Simulation summary

| Compound | Space group | Case | Functional | Wulff-shape surface energy Σγ_hkl A_hkl/ΣA_hkl [J/m2] | Relative area of the most exposed facet family in the Wulff construction [%] | Wulff shape flatness | Elongation of the equilibrium morphology | Degree of sphericity of the equilibrium crystal habit | Nanoparticle formation energy (size 5 nm) [eV per atom] |
|---|---|---|---|---|---|---|---|---|---|
| Li2Er4H4S5 | R-3m, rhombohedral | - | GGA-PBEsol | 0.59 | 57 | 2.38 | 1 | 0.76 | -1.494 |
| Tm2S3 | Pnma | - | r²SCAN | 0.74 | 36 | 1 | 1.1 | 0.90 | -2.250 |
| rutile FeF2 | P42/mnm | - | r²SCAN | 0.64 | 52 | 1.32 | 1 | 0.94 | -2.308 |
| AcOBr (actinium oxybromide) | P4/nmm, tetragonal | face: (0 0 1) | r²SCAN | 0.31 | 71 | 4.98 | 1 | 0.62 | -3.222 |